CuO₂Rh in Pmna
functional: r2SCAN+U
site magnetic moment (max.): 0.61 μB
magnetisation μ0M: 0.00 T
absolute spin polarisation at the Fermi level: 99 %
ferromagnetic stabilization energy relative to the lowest competing magnetic order: -4 meV per magnetic atom

GaMn₄S₅ in I4/m
functional: DFT (r2SCAN)
site magnetic moment (max.): 4.28 μB
magnetisation μ0M: 0.00 T
absolute spin polarisation at the Fermi level: 0.00 %
ferromagnetic stabilization energy relative to the lowest competing magnetic order: -75 meV per magnetic atom